DFT results

| Crystal | Symmetry | System | Functional | Remark | Result | experimental value |
|---|---|---|---|---|---|---|
| tantalum platinum silicide TaPt2Si3 | Pmc21, orthorhombic | - | HISS | - | calculated band gap 0.00 eV | - |
| Mn-Co compound Mn3Co5 | Pmm2, orthorhombic | - | MACE-MPA-0 (machine-learned potential) | - | incompressibility 177 GPa | - |
| In2SnGeTe4 | P2/m | - | r2SCAN meta-GGA | - | DOS within ~0.4 eV of E_F 0.385 states/eV per atom | - |
| Fe-Pt-Ni compound FePt4Ni3 | I4/mmm, tetragonal | neutral vacancy on the Fe sublattice (V(Fe)), 32-atom cell, from the pure elements | DFT (PBEsol) | - | defect formation energy 1.83 eV | - |
| Nb8Zn2C4AsP | Imm2 | - | vdW-DF3-opt1 | doubtful: it includes the strain energy of another functional's geometry | mixing enthalpy with respect to P-6m2 Nb4ZnC2P and P-6m2 Nb4ZnC2As 3.825 meV per atom | - |
| Ba-Y-Pd-Ga compound BaYPd2Ga2 | P-3m1, trigonal | - | HISS | - | calculated band gap 0.00 eV | - |
| Y5Pd4In | P4/mmm | (101) surface, 10.3 Å film | rev-vdW-DF2 | doubtful: it includes the strain energy of another functional's geometry | specific surface energy 1.58 J/m² | - |
| V6CoRh | Pm-3 | - | HSE06 hybrid DFT | - | enthalpy of formation -0.24 eV/atom | - |
| LiH2AsOF6 | Imma, orthorhombic | Mn at the Li position (Mn(Li)), 1 in 4 | r2SCAN+rVV10 | doubtful: it includes the strain energy of another functional's geometry | energy of substitution 2.48 eV | - |
| lanthanum rhodium platinum phosphide La2RhPtP2 | P-6m2, hexagonal | - | r2SCAN meta-GGA | - | lattice parameter a 4.173 Å; lattice parameter c 8.327 Å; mass per unit volume 8.435 g cm⁻³; average nearest-neighbour interatomic distance 2.656 Å; minimum interatomic distance 2.409 Å | - |
| HfZrBiSb | P-3m1 | (11-20) surface, 6.2 Å film | PET-OMAD-S (machine-learned potential) | - | specific surface energy 1.20 J/m² | - |
| yttrium carbide YC | C2/m, monoclinic | - | r2SCAN meta-GGA | - | volume per atom 18.2 Å³/atom | - |
| La-Rh-In compound La3Rh2In3 | P-62m, hexagonal | (10-10) slab, 6.6 Å film | vdW-DF-cx | - | WF 2.68 eV | - |
| MgCd7Se4Te4 | P3m1 | far pair | r2SCAN+D3(BJ)-ATM | - | calculated max. energy gap near E_F 0.836 eV; calculated energy gap between occupied and unoccupied states 0.836 eV | - |
| copper indium aluminum selenide CuIn4AlSe8 | P-42m, tetragonal | - | optB88-vdW | - | Hill shear modulus 16.40 GPa; VRH-averaged elastic modulus E 42.27 GPa; elastic stiffness constant C11 46.84 GPa; elastic stiffness constant C12 25.77 GPa; elastic stiffness constant C13 27.25 GPa | - |
| Cu4LaSb3O4S2Se2 | I4mm, tetragonal | - | SevenNet-l3i5+D3(BJ) (machine-learned potential) | - | volume per atom 15.9 Å³/atom | - |
| calcium iridium silicide Ca2IrSi | R3m, rhombohedral | - | HSE06 hybrid DFT | - | DOS within ~0.4 eV of E_F 0.592 states/eV per atom | - |
| Ta5Rh | P4/mmm | - | PET-OMAD-S (machine-learned potential) | - | lowest zone-center optical phonon frequency (negative if imaginary) 65.67 1/cm | - |
| ZrGe2Si3N8 | Cc, monoclinic | neutral native Ge interstitial (Ge(i)), 28-atom cell | HSE06 hybrid DFT | - | calculated max. energy gap near E_F 2.295 eV; calculated energy gap between occupied and unoccupied states 1.281 eV | - |
| NbPtCu4 | F-43m | Au substituting for Cu, 1 in 16 | r2SCAN+SOC | - | DOS within ~0.4 eV of E_F 0.472 states/eV per atom | - |
| Hf5ZrN4O6 | Cm, monoclinic | - | B3LYP | - | calculated max. energy gap near E_F 4.628 eV; calculated energy gap between occupied and unoccupied states 4.628 eV | - |
| magnesium cadmium mercury telluride MgCd2Hg2Te5 | Imm2, orthorhombic | (0 1 0) slab, 9.2 Å film | vdW-DF-C09 | - | calculated band gap 1.31 eV | - |
| Cr-Rh compound Cr8Rh | I4/mmm, tetragonal | (1 0 1) slab, 5.4 Å film | HISS | - | WF 3.84 eV | - |
| Sc2SeS | P63/mmc | - | SOGGA | - | DOS within ~0.4 eV of E_F 0.396 states/eV per atom | - |
| YIrBi | P-62m | (10-10) surface, 13.1 Å film | vdW-DF-cx | doubtful: it includes the strain energy of another functional's geometry | specific surface energy 1.35 J/m² | - |
| IrPTe | P213, cubic | (0 0 1) slab, 15.1 Å film | r2SCAN meta-GGA | - | IP 5.08 eV | - |
| molybdenum rhenium sulfide MoReS4 | Pm, monoclinic | 2D sheet, 2 layers | rVV10 | doubtful: the gap is so narrow that the bands may be inverted | average electron effective mass 1.19 m_0 | - |
| Zr-Ag-Al compound Zr12AgAl3 | P4/mmm, tetragonal | neutral Al-on-Zr antisite defect (Al(Zr)) (site 5 of 5), 32-atom cell | HSE06 hybrid DFT | - | DOS within ~0.4 eV of E_F 0.760 states/eV per atom | - |
| Ga5Al2P5As2 | Cm | neutral P vacancy (site 1 of 5), 28-atom cell | SCAN+rVV10 | - | calculated max. energy gap near E_F 0.296 eV; calculated energy gap between occupied and unoccupied states 0.000 eV | - |
| NaBH4 | P42/nmc | - | TPSS | doubtful: it includes the strain energy of another functional's geometry | enthalpy of formation -0.36 eV/atom | NaBH4 (Fm-3m): formation enthalpy = -0.3258 eV/atom (298 K) |
| hafnium zirconium titanium nitride HfZr2TiN4 | P4mm, tetragonal | - | r2SCAN meta-GGA | - | volume per atom 11.4 Å³/atom | - |
| YCrO4 | I41/amd | (110) surface, 7.5 Å film | r2SCAN meta-GGA | - | WF 5.26 eV | - |